Simulation summary

SrHg2Bi2 in #141 / DFT (r2SCAN) / ΔE_f -0.34 eV per atom
Na3GaF6 in Ia-3 / hybrid DFT (HSE06) / highest Γ-point phonon frequency without LO–TO splitting (HSE06) 523 cm-1 / band strength A of the most intense infrared absorption with the HSE06 hybrid functional 459 km/mol per formula unit / ΣI_IR/V (all modes, HSE06) 12.99 km/mol per Å³ / HSE06 intensity of the strongest IR band as a share of the total IR intensity 27 %